1. film of TiAlN$_{2}$(001) [rock salt (100)] on YCuO$_{2}$(11$\bar{2}$0): r2SCAN+rVV10 shortest distance across 1.99 Å, interface dipole -0.435 eV
2. film of Nb(110) on ferroelectric orthorhombic HfO$_{2}$(110), fit 3: r2SCAN+rVV10 shortest distance across 2.07 Å, interface dipole 1.78 eV